First-principles data

lone Zn ad-atom on Cu(111) | RPBE (remark: the same calculation in r2SCAN+rVV10 missed its lab check on barriers) | minimum activation energy for surface diffusion by hopping: 0.044 eV
In-Ga-Zn oxide (amorphous, 4:1:1 metal atomic ratio), Zn atom (neighbours O at 1.91, 1.91 and 2.06 Å; H at 1.64 Å; nearest metal Ga at 3.01 Å; 1.64 Å from the defect) at an O vacancy with one H 2.6 Å away (charge -1; as H on metal; the missing O was bonded to 3 In and 1 Zn; the metals nearest to the vacant site are Ga at 1.7 Å, In at 1.7 Å, In at 2.5 Å, In at 2.9 Å and Zn at 3.2 Å) | LAK on r2SCAN geometries (remark: such values missed their lab check; a learned potential made the glass; metals trap two of the electrons, and in HSE06 such forms are almost never as stable as charge +1; the sign means little, as η is near 1) | ⁶⁷Zn quadrupolar coupling constant C_Q: -18.4 MHz | η (EFG): 0.98
Langmuir–Hinshelwood step Ir(CH<sub>2</sub>CHCH<sub>2</sub>)(CO)<sub>3</sub>* + O* → Ir(CO)<sub>3</sub>* + CH<sub>2</sub>CH(CH<sub>2</sub>)O* on the (111) surface of Ir precovered with 7.4 O per nm², in-plane cell area 1.61 nm² | harmonic transition-state theory on RPBE//rev-vdW-DF2 (remark: a ligand is bound by another atom than usual; an adsorbed state may be short-lived; the barrier may be far too high, as the path may not begin at the reactant's lowest pose; a lower path, on which other bonds change too, may exist; the barrier may be too low, as DFT didn't follow the whole path; a lower path may have been missed; may be too fast, as any rise to the separated fragments isn't counted) | log10 k<sub>fwd</sub> (s⁻¹ per site, unit coverages) at 200 °C: -16.6 | log10 k<sub>fwd</sub> (s⁻¹ per site, unit coverages) at 300 °C: -11.2 | log10 k<sub>fwd</sub> (s⁻¹ per site, unit coverages) at 400 °C: -7.3
wurtzite AlN (P63mc), Ga on Al's site next to Ge on Al's site, charge -1, atom: Ge with 3 N at 2.01 to 2.02 Å, part of the defect | PBEsol ΔSCF on r2SCAN geometries (remark: such values missed their lab check) | Ge 2p BE shift referenced to the germanium-on-aluminum defect with charge +1: -2.49 eV
3C-SiC (F-43m), vanadium (V, which isn't a vacancy) on Si's site, net spin 0 μB at charge +1 and 1 μB at charge 0 | HISS (remark: from an extrapolated curve; such barriers missed their lab check, and real ones can be far lower) | classical electron capture barrier at charge +1 from the configuration coordinate diagram: 0.94 eV
In-Ga-Zn oxide (amorphous, 10:1:1 metal atomic ratio), O atom (bonded to 4 In at 2.12 to 2.38 Å), sample 6, generated by quenching, no defect introduced | DFT (r2SCAN) (remark: such values missed their lab check; a learned potential made the glass) | ¹⁷O quadrupole coupling constant (C_Q): 1.50 MHz | η (EFG): 0.89
amorphous Ga<sub>2</sub>O<sub>3</sub> (a-Ga<sub>2</sub>O<sub>3</sub>), Ga atom (bonded to 4 O; 3.96 Å from the defect) at an O vacancy (charge +2; the missing O was bonded to 3 Ga; nearest metals Ga at 1.9 Å, Ga at 2.2 Å, Ga at 2.9 Å, Ga at 3.0 Å and Ga at 3.2 Å) | LAK on r2SCAN geometries (remark: such values missed their lab check; a learned potential made the glass; includes a lasting rearrangement of the glass) | quadrupole interaction constant C_Q of the ⁷¹Ga nucleus: 17.3 MHz
amorphous Ga-Zn oxide (Ga:Zn = 5:1), O vacancy (charge +1; the missing O was bonded to 4 Ga; nearest metals Ga at 1.8 Å, Ga at 2.0 Å, Ga at 2.2 Å, Ga at 2.4 Å and Ga at 3.0 Å) | HSE06 on r2SCAN geometries (remark: not checked against measurements; a learned potential made the glass; this form is never the stable one in HSE06) | root-mean-square width of the entire electron spin resonance spectrum arising from indium, gallium and hydrogen hyperfine interactions: 131.3 mT | rms width of the whole ESR spectrum from In, Ga and H hyperfine coupling with the dominant nucleus omitted: 7.0 mT | spin participation ratio (as a fraction of a cell of about 170 atoms): 0.023
Mo_i in amorphous Na<sub>2</sub>Si<sub>2</sub>O<sub>5</sub>, charge +1, Fermi level at the gap centre, ⟨lowest-energy site⟩ averaged over the simulation cells | PBEsol on r2SCAN geometries (remark: not checked against measurements; a learned potential made the glass) | E<sub>sol</sub> vs. bulk Mo: 3.37 eV | solution energy with a gas-phase Mo atom as reference: -3.75 eV
Rh(CH<sub>2</sub>CHCH<sub>2</sub>)(CO)<sub>2</sub>* dissociation into Rh(CO)<sub>2</sub>* and CH<sub>2</sub>CHCH<sub>2</sub>* on H-precovered Rh(211) (11.2 H/nm²), in-plane cell area 1.07 nm² | rev-vdW-DF2 (remark: this method missed its lab check on clean surfaces' barriers) | activation energy (E<sub>a</sub>) relative to the adsorbed reactant state: 0.43 eV | saddle-point energy with respect to the gaseous reactant: -2.91 eV
HZO (P2<sub>1</sub>, no. 4), S-for-O substitution (SO), ordered alloy, 2a site coordinated by 2 Zr, 1 Hf and 1 O at an average distance of 2.21 Å | DFT (r2SCAN) | QTAIM charge of the S atom with the defect in the +6 charge state: 2.49 e
molybdenum mononitride (Pnma, no. 62), La-for-Mo substitution (LaMo), rich limits from the elemental reference phases or the onset of spontaneous vacancy formation, neglecting secondary compound phases | PBEsol on r2SCAN geometries (remark: not checked against measurements; the perfect host can distort, which makes this less sure) | solution energy of La under Mo-rich conditions, relative to bulk La: 1.85 eV | solution energy of La under N-rich conditions, relative to bulk La: 0.78 eV
bare monoclinic-phase HfO<sub>2</sub> (001) substrate, surface O atom (bonded to Hf, and to C of the adsorbate; 0.6 Å above the adsorbate-free surface's top heavy atom) beside intact adsorbed Mo(CO)6, coverage 0.95 × 10¹⁴ cm⁻² | r2SCAN+rVV10 (remark: the surface is metastable, as it has a lower form; a bond of the surface opens) | r(O-Hf): 2.07 angstrom | O–C(ads) bond length: 1.27 angstrom
wurtzite ZnO doped with 25% Ca on the cation sites, (0001) layer, 0% biaxial strain, one quasi-random Zn<sub>36</sub>Ca<sub>12</sub>O<sub>48</sub> structure, lowest polarization-inversion path found with no constraint on the path, 48 formula units | r2SCAN+rVV10 (remark: not checked against measurements) | barrier height for polarization switching: 46.2 meV per formula unit
non-crystalline Ga-Zn oxide of metal composition Ga:Zn = 1:1, O atom (bonded to 2 Ga and 2 Zn; 2.67 Å from the defect) at interstitial H (charge -1; as H on metal; nearest metals Zn at 1.6 Å, Zn at 1.8 Å, Ga at 2.8 Å, Zn at 2.9 Å and Zn at 2.9 Å) | DFT (r2SCAN) (remark: not checked against measurements; a learned potential made the glass; usually not the lowest form at this charge; without the cell's charged background, about 0.2 eV higher per unit of positive charge; with the core hole its sign may differ) | initial-state O 1s core-level shift (CLS) from the mean O binding energy in the defect-free film: 0.52 eV | initial-state chemical shift of the O 1s XPS binding energy from the same atom's defect-free value: -0.22 eV
diamond (carbon), defect pair of a substitutional Mg impurity and an interstitial H atom (Mg<sub>C</sub>–H<sub>i</sub>), charge 0, spin 1/2, about Cs symmetry, nucleus: C with 4 C at 1.46 to 1.56 Å, 1.46 Å from the atom with the most spin, mean of 2 alike | hybrid DFT (HSE06) | ¹³C hyperfine tensor eigenvalue with the smallest absolute value: -9.22 MHz | ¹³C hyperfine tensor eigenvalue with the second-largest absolute value: -12.7 MHz | principal ¹³C hyperfine coupling constant of largest magnitude: -14.0 MHz | core contribution to A<sub>iso</sub>(¹³C): 0.41 MHz
the reaction CHCHCHCCCH* → CHCHCHCC* + CH* on Si-terminated hexagonal MoSi2(10-11) | rev-vdW-DF2 | zero-point vibrational energy correction to the forward reaction barrier: -0.09 eV
ferroelectric Pca2_1 Hf<sub>0.5</sub>Zr<sub>0.5</sub>O<sub>2</sub>(001) film sandwiched between Ta-terminated TaN(111) electrodes under short-circuit conditions, 8 cation planes thick, ordered alloy, rock-salt TaN strained to the film, abrupt single-domain model, polarization relative to cubic fluorite, 1/2 O removed per outermost cation at the top interface, polarized away from the top interface | LDA on r2SCAN+rVV10 geometries (remark: the same calculation in HSE06 missed its lab check; an electrode reconstructed) | Schottky barrier for electrons Φ<sub>Bn</sub> (P away from the contact): 1.01 eV | conduction-band offset from the electrode Fermi level (P toward the interface): 1.54 eV | Schottky barrier for holes Φ<sub>Bp</sub> (P away from the contact): 2.99 eV | hole Schottky barrier height with polarization pointing toward the interface: 2.46 eV
the aqueous cleavage of the Si-O bond of Si(CH=CH2)(CH3)2-OSiH3 (a cluster model of a silylated oxide or low-k film) by HF2⁻, 3 further explicit waters, etchant at 1 mol/L, associative path | ωB97M-V/SMD//B3LYP-D4 (remark: this method missed its lab check) | effective activation Gibbs energy at 25 °C (maximum rise above the lowest preceding minimum, reactants included): 75.3 kJ mol⁻¹ | log10(k<sub>Eyring</sub>/s⁻¹) per bond at 25 °C with 1 mol/L etchant: -0.4 | log_10 of the second-order transition-state theory rate constant per bond in M⁻¹ s⁻¹ (25 °C, dilute limit): -0.4
α-cristobalite SiO2(101) with 4.9 single silanols per nm², reaction La-O-H* + ZnEt2 → La-O-ZnEt* + C2H6 (next cycle's ligand exchange; following O-H* + LaCp3 → O-La(C5H5)2* + CpH and then O-La(C5H5)2* + H2O → O-La(C5H5)(OH)* + CpH and then O-La(C5H5)(OH)* + H2O → O-La(OH)2* + CpH; the grafted La is bonded to two O and two OH of the surface), 1.63 nm² cell | r2SCAN+rVV10 (remark: the starting surface has a lower form; charges from the smooth valence density) | QTAIM charge on the reacting O atom at the transition state: -1.32 e | QTAIM charge on the reacting H atom at the transition state: 0.48 e | QTAIM charge on the reacting Zn atom at the transition state: 0.93 e | QTAIM charge on the reacting C atom at the transition state: -0.34 e
the reaction CH4* → CH3* + H* on Mo(321) precovered with 7.2 CH3 per nm², 1.11 nm² cell | harmonic transition-state theory on RPBE//rev-vdW-DF2 (remark: the search may have missed a lower arrangement of the layer) | log10 of the forward rate constant in s⁻¹ at 200 °C: -5.2 | log10 of the forward rate constant in s⁻¹ at 300 °C: -2.5 | log10 of the forward rate constant in s⁻¹ at 400 °C: -0.6 | log10 of the reverse rate coefficient in s⁻¹ per surface site at 300 °C, for unit coverages of the reacting species: 1.4 | log10 of the reactive sticking coefficient at 300 °C, neglecting site blocking by the layer: -16.4
the reaction Mo(OH)Cl4* → MoOCl4* + H* on Si-terminated Mo5Si3(110) | r2SCAN+rVV10//rev-vdW-DF2 (remark: the same calculation in rev-vdW-DF2 missed its lab check) | activation energy (E<sub>a</sub>) relative to the adsorbed reactant state: 0.90 eV
molybdenum disulfide, recoiling Mo atom, 2H polytype, 6 S bonds, 150-atom cell, 0 K, lattice relaxed with r2SCAN+rVV10, recoil direction [-1 0.73 0.27 -0.02], 55° from a bond, straight path passing 0.8 Å from the Mo atom 3.1 Å ahead, single trajectory, initial kinetic energy 42.8 eV | r2SCAN molecular dynamics | potential energy relative to the perfect crystal at 69.3 fs: 29.50 eV | potential energy relative to the perfect crystal at 102.54 fs: 32.03 eV | potential energy relative to the perfect crystal at 150.75 fs: 27.58 eV | potential energy relative to the perfect crystal at 226.68 fs: 27.30 eV | potential energy relative to the perfect crystal at 341.88 fs: 27.05 eV | potential energy relative to the perfect crystal at 509.46 fs: 24.58 eV
Si<sub>0.5</sub>Ge<sub>0.5</sub>(100)-(2×1) slab with every dimer atom bonded to a single F, etch step (*Si)2(*SiF)GeF + HF(g) → (*Si)2GeF2 + *SiHF (HF breaking the Ge-Si dimer bond), starting geometry around one Ge atom: Ge-F bond of 1.74 Å, Ge-Si bonds of 2.40, 2.41 and 2.46 Å, in a cell of 1.22 nm² | RPBE//r2SCAN+rVV10 (remark: r2SCAN+rVV10 missed its lab check on barriers; one random arrangement of the alloy) | energy barrier from the adsorbed state: 1.56 eV
HfN(100) + 19.6 F/nm² (adsorbed on the bare surface), reaction HF(g) → F(surface) + 1/2 H2(g), surface area of 0.81 nm² per cell | r2SCAN+rVV10 (remark: not checked against measurements; a rebuilt layer, which a real surface needn't reach; the slab may be too thin) | integral reaction energy at this coverage, averaged from zero coverage: -2.04 eV
fluorinated α-Al2O3(0001), with 10.2 F per nm², ligand transfer F* + SiCl4 → Cl* + SiFCl3, which hands Cl to a top Al atom (originally bonded to 2 O and 2 F; already with 1 Cl in place of as many F), 1.37 nm² cell | r2SCAN+rVV10 (remark: this method missed its lab check on barriers; a lower path may exist; other bonds change too; the product has a lower form; the starting surface has a lower form) | effective activation energy E<sub>a</sub>,eff (largest uphill climb from any state to a later one, desorption included): 2.45 eV
gas-phase formation of GaClF<sub>2</sub> and SiCl<sub>3</sub>F from GaF<sub>3</sub> and SiCl<sub>4</sub> via ligand exchange | transition-state theory with Eckart tunneling on CCSD(T)//ωB97X-D3(BJ) (remark: not checked against measurements; overstated, as the saddle lies below the reactants; its basis overbinds saddles with such heavy atoms, so the barrier is probably too low) | log₁₀ of the rate coefficient in cm³ molecule⁻¹ s⁻¹ at 100 °C in the high-pressure limit: -13.7 | log₁₀ of the rate coefficient in cm³ molecule⁻¹ s⁻¹ at 200 °C in the high-pressure limit: -13.8 | log₁₀ of the rate coefficient in cm³ molecule⁻¹ s⁻¹ at 300 °C in the high-pressure limit: -13.9 | log₁₀ of the rate coefficient in cm³ molecule⁻¹ s⁻¹ at 400 °C in the high-pressure limit: -13.9
zinc-blende phase of ZnO in which sodium substitution for 4.17% of the cations is compensated by vacancies on 2.08% of the oxygen sublattice, zero pressure, one Zn<sub>46</sub>Na<sub>2</sub>O<sub>47</sub> SQS | DFT (r2SCAN) (remark: not checked against measurements) | a-axis length: 4.575 angstrom
Ag at the Ir(111)‖3C-SiC(111) coincidence interface, SiC being Si-terminated, area per solute 0.77 nm², supercell with 4:3 surface cells, rotation angle 30°, in-plane strains in SiC of 1.9% and 1.9% | DFT-PBEsol (remark: the same calculation in r2SCAN missed its lab check; an idealized interface, with no sites tried inside the SiC; the conductor would break within itself first; includes a transfer of charge that parted faces wouldn't have) | free-surface minus interface segregation energy per solute atom (Rice-Wang, negative = embrittling), with the solute on the SiC fracture surface: -0.78 eV
hexagonal lanthanum oxide (P-3m1, no. 164), defect pair of an Y-for-La substitution and an O self-interstitial (Y<sub>La</sub>–O<sub>i</sub>), charge -1, spin 1/2, about Cs symmetry, nucleus: La with 7 O at 2.35 to 2.73 Å, 3.93 Å from the atom with the most spin | PBEsol on HSE06 geometries (remark: this charge is never the stable one; the isotropic part lacks core polarization) | ¹³⁹La isotropic hyperfine coupling constant: 23.3 MHz | anisotropic ¹³⁹La hyperfine coupling constant b (A∥ = a + 2b): 12.2 MHz
clean silver (111) surface, ordered monolayer of the alcohol C8H18O (R-OH → RO* + ½ H2, R = octyl), areal density 4.63 nm⁻², 1-molecule supercell | optB88-vdW on rev-vdW-DF2 geometries (remark: this kind of calculation missed its lab check; such changes were mostly too negative; noisy by about 0.05 eV) | work function shift ΔΦ on coating: -0.84 eV
dissociation step *Si(CH<sub>3</sub>)<sub>3</sub>(OH) → *Si(CH<sub>3</sub>)<sub>2</sub>(OH) + *CH<sub>3</sub> on the (110) facet of W | harmonic transition-state theory on rev-vdW-DF2 (remark: this method missed its lab check on barriers) | log10 of the forward rate constant in s⁻¹ at 200 °C: 3.4 | log10 of the forward rate constant in s⁻¹ at 300 °C: 4.8 | log10 of the forward rate constant in s⁻¹ at 400 °C: 5.9 | log10 of the reverse rate coefficient in s⁻¹ per surface site at 300 °C, for unit coverages of the reacting species: -3.1 | log10 of the reactive sticking probability at 300 °C: -3.2